Task: estimate the r²SCAN+rVV10 result for the reaction Si-O + HCl → Si-Cl + H-O of one molecule with one Si-O bond in amorphous SiO2 (at one 1.62 Å bond picked as typical, with the attacked Si bonded to 4 O, and the leaving O to 2 Si at an angle of 142° to the bond, with the molecule beside it, before it reacts) (remark: a learned potential made the glass).
Answer: net charge on the attacked Si by Bader partitioning 3.25 e, Bader charge q(O) of the leaving atom -1.64 e, q$_{Bader}$(Cl of the molecule) -0.35 e and Bader charge on the transferred H atom 0.34 e

Q: What does r²SCAN+rVV10 give for the reaction Si-O + H2O → Si-OH + H-O of one molecule with one Si-O bond in amorphous Si4O5N2 (at one 1.61 Å bond picked as typical, with the attacked Si bonded to 3 O and 1 N, and the leaving O to 2 Si at an angle of 149° to the bond, in the product) (remark: a learned potential made the glass; other bonds change too)?
A: The net charge on the attacked Si by Bader partitioning is 3.23 e, the Bader charge q(O) of the leaving atom is -1.42 e, the q$_{Bader}$(O of the molecule) is -1.52 e and the Bader charge on the transferred H atom is 0.62 e.

Q: What does r²SCAN+rVV10 give for the reaction Si-CH3 + HF → Si-F + CH4 of one molecule with one Si-CH3 bond in amorphous hydrogenated silicon carbide (a-SiC:H) containing 42 at.% hydrogen (Si$_{40}$C$_{44}$H$_{60}$ model) (at one 1.86 Å bond picked as typical, with the attacked Si bonded to 4 C, and the leaving C to 3 H and 1 Si at angles of 107°, 113° and 114° to the bond, at the transition state) (remark: the glass is a bond-switching model; other bonds change too)?
A: The net charge on the attacked Si by Bader partitioning is 2.59 e, the Bader charge q(C) of the leaving atom is -0.29 e, the q$_{Bader}$(F of the molecule) is -0.86 e and the Bader charge on the transferred H atom is 0.05 e.

Q: What does r²SCAN+rVV10 give for the reaction Si-O + HBr → Si-Br + H-O of one molecule with one Si-O bond in organosilicate glass (SiCOH) with two methyl groups to three Si (modelled as Si27C18O45H54) (at one 1.62 Å bond picked as typical, with the attacked Si bonded to 3 O and 1 C, and the leaving O to 2 Si at an angle of 150° to the bond, before the molecule comes) (remark: the glass is a bond-switching model)?
A: The net charge on the attacked Si by Bader partitioning is 3.16 e and the Bader charge q(O) of the leaving atom is -1.64 e.